Calculated properties

formula	symmetry	method	result
monoclinic potassium lithium neptunium selenide K2LiNpSe4	P2/m	r2SCAN+rVV10	electron mass (along b) 2.2 m_e; electron mass (at 9° from [10−1]) 43 m_e
tetragonal RuPt8 intermetallic	I4/mmm	r²SCAN	states at Fermi level with spin-orbit coupling 1.09 per eV per atom; cohesive energy with spin-orbit coupling 5.26 eV/atom
monoclinic C14H12Br2HgN2O4	C2/c	r2SCAN+rVV10	hole mass (along c) 3.5 m_e; hole mass (along b) 3.8 m_e
orthorhombic K2CoSiO4	Pca2_1	r2SCAN+U shifted to the HSE06 gap	onset of direct absorption at 1 per μm 4.68 eV; calculated onset above band gap 0.26 eV; onset of direct absorption at 10 per μm 6.10 eV; direct absorption at 589 nm 0.00 per μm; efficiency of an ideal solar cell 0.5 μm thick by direct absorption 0.0 %
trigonal silver iron aluminum oxide Ag2FeAlO4	P-3m1	r2SCAN+U	quadrupole coupling size (Al) 4.96 MHz; highest NQR line (Al) 1.49 MHz
orthorhombic La6Ni2Au intermetallic	Immm	r²SCAN	electrons per atom (filled shells, Au 5d) 9.5; band centre from the Fermi level (filled shells, Au 5d) -4.79 eV
ZnInCl3	Cc	HSE06	calculated band gap 4.39 eV
monoclinic lithium barium tungsten nitride LiBa4W2N7	P2/c	r²SCAN	bulk modulus 66 GPa
tetragonal Sc2Ti2O5Se2	I4/mmm	r2SCAN shifted to the HSE06 gap	refractive index at long wavelengths 2.59; electronic permittivity 6.70; refractive index at 589 nm 2.89; birefringence at long wavelengths 0.089; birefringence at 589 nm 0.063; onset of direct absorption at 1 per μm 2.25 eV
tetragonal calcium mercury fluoride CaHg4F12	I4/mmm	HSE06	calculated band gap 0.00 eV
orthorhombic potassium lithium thorium selenide KLiThSe3	Cmcm	r2SCAN+rVV10	mean Bader basin volume (K) 22.2 Å³; mean Bader basin volume (Li) 3.5 Å³; mean Bader basin volume (Th) 22.1 Å³; mean Bader basin volume (Se) 40.2 Å³
cubic Ca2PdCu intermetallic	Fm-3m	r²SCAN	states at the Fermi level per eV per atom of its element (Ca 3d) 0.56; states at the Fermi level per eV per atom of its element (Pd 4d) 0.085; states at the Fermi level per eV per atom of its element (Cu 3d) 0.036